First-principles data

formula  symmetry  case  functional  surface energy per unit area [J m⁻²]
BaAs2P  C2/m, no. 12  (201)-oriented surface  r2SCAN  0.53